Calculations on the Va$_{O}$ defect in rutile tin(IV) oxide (charge +1, spin 1/2, about C2v symmetry, nucleus: Sn with 6 O at 2.05 to 2.09 Å, 3.7 Å from the atom with the most spin, mean of 4 alike) with hybrid DFT (HSE06) (remark: the isotropic part lacks core polarization) yield a ¹¹⁹Sn isotropic hyperfine parameter of -239 MHz and an anisotropic ¹¹⁹Sn hyperfine coupling constant b (A∥ = a + 2b) of -3.40 MHz.
Calculations on the N$_{i}$–Sn$_{Si}$ complex in diamond cubic elemental silicon (charge 0, spin 1/2, about Cs symmetry, nucleus: Sn with 4 Si at 2.55 to 2.64 Å, part of the defect, 3.22 Å from the atom with the most spin) with r2SCAN on HSE06 geometries (remark: sensitive to the k-mesh; the isotropic part lacks core polarization) yield a ¹¹⁹Sn isotropic hyperfine parameter of -641 MHz and an anisotropic ¹¹⁹Sn hyperfine coupling constant b (A∥ = a + 2b) of 32.1 MHz.